First-principles data

## amorphous SiO2 with 4.1 OH per nm², reaction O-H* + O-Ni(iPr-amd)* → (O)2Ni* + HiPr-amd (later ligand exchange; following O-H* + Ni(iPr-amd)2 → O-Ni(iPr-amd)* + HiPr-amd; the grafted Ni is bonded to one O of the surface; iPr-amd = N,N'-diisopropylacetamidinato), 1.45 nm² cell
r2SCAN+rVV10 results
remark: this method missed its lab check on barriers; may be largely strain; one patch of a glass that a learned potential made
activation barrier: 0.20 eV
reverse barrier (from the adsorbed products): 0.63 eV
overall barrier (largest rise from any state to a later one, desorption included): 2.58 eV